{"formula": "Pt7Ni4", "sg": "P-1, #2", "xc": "PBEsol", "magnetic moment [μB/atom]": 0.4}